compound; case; theory; remark; result
Wulff shape of non-polar orthorhombic (Pbcn) ZrO2; bare, built from the faces (001), (010), (100), (101), (110), (111); r2SCAN+rVV10; "not checked against measurements; the Pbcn crystal isn't quite a minimum"; "area share of the (110) faces 19 %; area share of the (111) faces 69 %; area share of the (010) faces 0.0 %; area share of the (100) faces 1 %; area share of the (001) faces 5 %; area share of the (101) faces 7 %"
Wulff shape of non-polar orthorhombic (Pbcn) Hf0.5Zr0.5O2; bare, built from the faces (001), (010), (011), (100), (101), (110), (111); r2SCAN+rVV10; not checked against measurements; "area share of the (110) faces 12 %; area share of the (111) faces 58 %; area share of the (010) faces 13 %; area share of the (100) faces 0.0 %; area share of the (001) faces 6 %; area share of the (011) faces 3 %"
Wulff shape of zinc blende (F-43m) AlN; with water at a chemical potential of -1.5 eV from a free molecule's energy at 0 K, built from the faces (110); r2SCAN+rVV10; not checked against measurements; area share of the (110) faces 100 %